First-principles data

According to GGA-PBEsol, ZnMg5S5Se in R3, no. 146 has a CBM effective mass of 0.23 m_e.